Computed values

Calculations on a pair made of an oxygen vacancy defect and silicon at the aluminum position in θ-aluminum(III) oxide (in its lowest form at each charge) with DFT-HSE06 (remark: not checked against measurements) yield a change in formation energy at a hydrostatic volume change of -1.5% (charge +1, Fermi level at the valence band top) of -66 meV, a change in formation energy at a hydrostatic volume change of +1.5% (charge +1, Fermi level at the valence band top) of 57 meV, a change in formation energy at -2% biaxial strain in the (001) plane (charge +1, Fermi level at the valence band top) of -157 meV, a change in formation energy at +2% biaxial strain in the (001) plane (charge +1, Fermi level at the valence band top) of 107 meV, a change in formation energy at -1% strain under uniaxial stress along [100] (charge +1, Fermi level at the valence band top) of 50 meV and a change in formation energy at +1% strain under uniaxial stress along [100] (charge +1, Fermi level at the valence band top) of -60 meV.
Calculations on calcium at an interstitial site in elemental silicon (in its lowest form at each charge) with DFT-HSE06 yield a change in formation energy at a hydrostatic volume change of -1.5% (charge +1, Fermi level at the valence band top) of 197 meV, a change in formation energy at a hydrostatic volume change of +1.5% (charge +1, Fermi level at the valence band top) of -191 meV, a change in formation energy at -2% biaxial strain in the (001) plane in the most favourable orientation (charge +1, Fermi level at the valence band top) of 360 meV, a change in formation energy at +2% biaxial strain in the (001) plane in the most favourable orientation (charge +1, Fermi level at the valence band top) of -279 meV, a change in formation energy at -1% strain under uniaxial stress along [110] in the most favourable orientation (charge +1, Fermi level at the valence band top) of 136 meV and a change in formation energy at +1% strain under uniaxial stress along [110] in the most favourable orientation (charge +1, Fermi level at the valence band top) of -75 meV.
Calculations on boron at an interstitial site in 4H-carborundum (in its lowest form at each charge) with DFT-HSE06 (remark: not checked against measurements) yield a change in formation energy at a hydrostatic volume change of -1.5% (charge +3, Fermi level at the valence band top) of 33 meV, a change in formation energy at a hydrostatic volume change of +1.5% (charge +3, Fermi level at the valence band top) of -34 meV, a change in formation energy at -2% biaxial strain in the (001) plane (charge +3, Fermi level at the valence band top) of 338 meV, a change in formation energy at +2% biaxial strain in the (001) plane (charge +3, Fermi level at the valence band top) of 169 meV, a change in formation energy at -1% strain under uniaxial stress along [100] (charge +3, Fermi level at the valence band top) of 222 meV and a change in formation energy at +1% strain under uniaxial stress along [100] (charge +3, Fermi level at the valence band top) of 88 meV.
Calculations on a pair made of hydrogen at an interstitial site and fluorine at the oxygen position in quartz-type germanium(IV) oxide (in its lowest form at each charge) with DFT-HSE06 (remark: not checked against measurements) yield a change in formation energy at a hydrostatic volume change of -1.5% (charge 0) of 50 meV, a change in formation energy at a hydrostatic volume change of +1.5% (charge 0) of -50 meV, a change in formation energy at -2% biaxial strain in the (001) plane (charge 0) of 57 meV, a change in formation energy at +2% biaxial strain in the (001) plane (charge 0) of -71 meV, a change in formation energy at -1% strain under uniaxial stress along [100] in the most favourable orientation (charge 0) of 0 meV and a change in formation energy at +1% strain under uniaxial stress along [100] in the most favourable orientation (charge 0) of -34 meV.
Calculations on zinc at the gallium position in gallium monophosphide (in its lowest form at each charge) with DFT-HSE06 (remark: not checked against measurements) yield a change in formation energy at a hydrostatic volume change of -1.5% (charge -1, Fermi level at the valence band top) of -4 meV, a change in formation energy at a hydrostatic volume change of +1.5% (charge -1, Fermi level at the valence band top) of 2 meV, a change in formation energy at -2% biaxial strain in the (001) plane (charge -1, Fermi level at the valence band top) of -91 meV, a change in formation energy at +2% biaxial strain in the (001) plane (charge -1, Fermi level at the valence band top) of -137 meV, a change in formation energy at -1% strain under uniaxial stress along [110] (charge -1, Fermi level at the valence band top) of -62 meV and a change in formation energy at +1% strain under uniaxial stress along [110] (charge -1, Fermi level at the valence band top) of -33 meV.
Calculations on Hf on W's site in W [Im-3m] with DFT-PBEsol (remark: this method missed its lab check) yield a change in formation energy at a hydrostatic volume change of -1.5% of 100 meV, a change in formation energy at a hydrostatic volume change of +1.5% of -102 meV, a change in formation energy at -2% biaxial strain in the (110) plane of 149 meV, a change in formation energy at +2% biaxial strain in the (110) plane of -168 meV, a change in formation energy at -1% strain under uniaxial stress along [100] of 29 meV and a change in formation energy at +1% strain under uniaxial stress along [100] of -30 meV.
Calculations on substitutional manganese in hcp titanium with DFT-PBEsol (remark: this method missed its lab check) yield a change in formation energy at a hydrostatic volume change of -1.5% of -57 meV, a change in formation energy at a hydrostatic volume change of +1.5% of 54 meV, a change in formation energy at -2% biaxial strain in the (001) plane of -92 meV, a change in formation energy at +2% biaxial strain in the (001) plane of 65 meV, a change in formation energy at -1% strain under uniaxial stress along [100] of -13 meV and a change in formation energy at +1% strain under uniaxial stress along [100] of 10 meV.
With RPBE, we obtain for Ta on Ni's site in Ni [Fm-3m] (remark: this method missed its lab check) a change in formation energy at a hydrostatic volume change of -1.5% of 111 meV, a change in formation energy at a hydrostatic volume change of +1.5% of -104 meV, a change in formation energy at -2% biaxial strain in the (111) plane of 222 meV, a change in formation energy at +2% biaxial strain in the (111) plane of -187 meV, a change in formation energy at -1% strain under uniaxial stress along [100] of 20 meV and a change in formation energy at +1% strain under uniaxial stress along [100] of -21 meV.
Calculations on B on Si's site next to a vacancy of O in HfSiO4 [I41/amd] (in its lowest form at each charge) with DFT-HSE06 (remark: not checked against measurements) yield a change in formation energy at a hydrostatic volume change of -1.5% (charge +1, Fermi level at the valence band top) of -108 meV, a change in formation energy at a hydrostatic volume change of +1.5% (charge +1, Fermi level at the valence band top) of 92 meV, a change in formation energy at -2% biaxial strain in the (001) plane (charge +1, Fermi level at the valence band top) of -130 meV, a change in formation energy at -1% strain under uniaxial stress along [100] in the most favourable orientation (charge +1, Fermi level at the valence band top) of -76 meV and a change in formation energy at +1% strain under uniaxial stress along [100] in the most favourable orientation (charge +1, Fermi level at the valence band top) of -50 meV.
With DFT-HSE06, we obtain for scandium at the silicon position in α-quartz silicon(IV) oxide [No. 154] (in its lowest form at each charge) (remark: not checked against measurements) a change in formation energy at a hydrostatic volume change of -1.5% (charge -1, Fermi level at the valence band top) of 73 meV, a change in formation energy at a hydrostatic volume change of +1.5% (charge -1, Fermi level at the valence band top) of -72 meV, a change in formation energy at -2% biaxial strain in the (001) plane (charge -1, Fermi level at the valence band top) of 194 meV, a change in formation energy at +2% biaxial strain in the (001) plane (charge -1, Fermi level at the valence band top) of -203 meV, a change in formation energy at -1% strain under uniaxial stress along [100] in the most favourable orientation (charge -1, Fermi level at the valence band top) of -3 meV and a change in formation energy at +1% strain under uniaxial stress along [100] in the most favourable orientation (charge -1, Fermi level at the valence band top) of -85 meV.
Calculations on Ge on Al's site in B2 NiAl [Pm-3m] with DFT-PBEsol (remark: not checked against measurements) yield a change in formation energy at a hydrostatic volume change of -1.5% of 9 meV, a change in formation energy at a hydrostatic volume change of +1.5% of -8 meV, a change in formation energy at -2% biaxial strain in the (001) plane of 4 meV, a change in formation energy at +2% biaxial strain in the (001) plane of -14 meV, a change in formation energy at -1% strain under uniaxial stress along [100] of 0 meV and a change in formation energy at +1% strain under uniaxial stress along [100] of -2 meV.
With DFT-HSE06, we obtain for molybdenum at the hafnium position in monoclinic hafnium(IV) oxide (in its lowest form at each charge) (remark: the supercell may bias an open shell's anisotropy; not checked against measurements) a change in formation energy at a hydrostatic volume change of -1.5% (charge +1, Fermi level at the valence band top) of -98 meV, a change in formation energy at a hydrostatic volume change of +1.5% (charge +1, Fermi level at the valence band top) of 84 meV, a change in formation energy at -2% biaxial strain in the (001) plane (charge +1, Fermi level at the valence band top) of -306 meV, a change in formation energy at +2% biaxial strain in the (001) plane (charge +1, Fermi level at the valence band top) of 200 meV, a change in formation energy at -1% strain under uniaxial stress along [100] (charge +1, Fermi level at the valence band top) of -66 meV and a change in formation energy at +1% strain under uniaxial stress along [100] (charge +1, Fermi level at the valence band top) of 65 meV.
Calculations on rhodium at an interstitial site in β-trisilicon tetranitride (in its lowest form at each charge) with DFT-HSE06 (remark: not checked against measurements) yield a change in formation energy at a hydrostatic volume change of -1.5% (charge -1, Fermi level at the valence band top) of 60 meV, a change in formation energy at a hydrostatic volume change of +1.5% (charge -1, Fermi level at the valence band top) of -60 meV, a change in formation energy at -2% biaxial strain in the (001) plane (charge -1, Fermi level at the valence band top) of -111 meV, a change in formation energy at +2% biaxial strain in the (001) plane (charge -1, Fermi level at the valence band top) of 88 meV, a change in formation energy at -1% strain under uniaxial stress along [100] in the most favourable orientation (charge -1, Fermi level at the valence band top) of -38 meV and a change in formation energy at +1% strain under uniaxial stress along [100] in the most favourable orientation (charge -1, Fermi level at the valence band top) of -6 meV.
With DFT-PBEsol, we obtain for Nb on Pt's site in Pt [Fm-3m] (remark: this method missed its lab check) a change in formation energy at a hydrostatic volume change of -1.5% of 40 meV, a change in formation energy at a hydrostatic volume change of +1.5% of -39 meV, a change in formation energy at -2% biaxial strain in the (111) plane of 101 meV, a change in formation energy at +2% biaxial strain in the (111) plane of 20 meV, a change in formation energy at -1% strain under uniaxial stress along [100] of 6 meV and a change in formation energy at +1% strain under uniaxial stress along [100] of -3 meV.
Calculations on yttrium at the lanthanum position in A-lanthanum sesquioxide (in its lowest form at each charge) with DFT-HSE06 (remark: the supercell may bias an open shell's anisotropy; not checked against measurements) yield a change in formation energy at a hydrostatic volume change of -1.5% (charge +1, Fermi level at the valence band top) of -33 meV, a change in formation energy at a hydrostatic volume change of +1.5% (charge +1, Fermi level at the valence band top) of 22 meV, a change in formation energy at +2% biaxial strain in the (001) plane (charge +1, Fermi level at the valence band top) of 79 meV, a change in formation energy at -1% strain under uniaxial stress along [100] in the most favourable orientation (charge +1, Fermi level at the valence band top) of 27 meV and a change in formation energy at +1% strain under uniaxial stress along [100] in the most favourable orientation (charge +1, Fermi level at the valence band top) of 12 meV.
With RPBE, we obtain for substitutional chromium in hcp cobalt metal (remark: this method missed its lab check) a change in formation energy at a hydrostatic volume change of -1.5% of 6 meV, a change in formation energy at a hydrostatic volume change of +1.5% of -9 meV, a change in formation energy at -2% biaxial strain in the (001) plane of 50 meV, a change in formation energy at +2% biaxial strain in the (001) plane of -66 meV, a change in formation energy at -1% strain under uniaxial stress along [100] of 9 meV and a change in formation energy at +1% strain under uniaxial stress along [100] of -7 meV.